Within r2SCAN, an In atom (neighbours O at 2.02, 2.06, 2.07 and 2.11 Å; nearest metal Ga at 3.13 Å; 2.48 Å from the defect) at an O vacancy (charge +2; the missing O was bonded to 1 In and 2 Ga; nearest metals In at 2.5 Å, Ga at 2.6 Å, Ga at 2.8 Å, Zn at 3.3 Å and Zn at 3.3 Å) in amorphous InGaZnO4 of low density (4.75 g/cm³) (remark: not checked against measurements; a learned potential made the glass; without the cell's charged background, about 0.2 eV higher per unit of positive charge; with the core hole its sign may differ) is found to have an initial-state In 1s binding-energy shift (relative to its element's mean in the defect-free film) of 0.85 eV and an initial-state In 1s binding-energy shift (relative to the same atom without the defect) of 0.61 eV.
Within r2SCAN+rVV10, a reorganized amorphous SiO2 surface with free OH sites after HCl adsorption to a coverage of 5.5 nm⁻² (cell area 1.45 nm²) (remark: a rebuilt layer, which a real surface needn't reach; one patch of a glass that a learned potential made) is found to have a highest occupied level of the slab's upper half (relative to vacuum) of -7.84 eV and a lowest unoccupied level of the slab's upper half (relative to vacuum) of -2.16 eV.